Calculated properties

1. rhombohedral molybdenum diboride (112̄0), 9.0 Å film: LDA (remark: doubtful: it includes the strain energy of another functional's geometry) surface energy 3.60 J/m2
2. hexagonal tungsten phosphide (101̄0) [P6₃mc], 10.4 Å film: MACE-MPA-0 (machine-learned potential) surface energy -0.06 J/m2
3. trigonal MgCd₂Te₃ (112̄0) [P3m1], 7.0 Å film: GGA-PBE surface energy 0.26 J/m2
4. monoclinic Ru₃Ga₄ (001) [C2/m], 9.6 Å film: GGA-PBE (remark: doubtful: it includes the strain energy of another functional's geometry) surface energy 1.35 J/m2